Computed values

Calculations on a Te-for-I substitution (Te_I) in lithium copper iodide (Li₂CuI₃) in Cmc2₁ with the study of a defect (r2SCAN, against HSE06's band edges) yield a defect's formation energy in mid-gap, under the growth that favours it of 0.70 eV.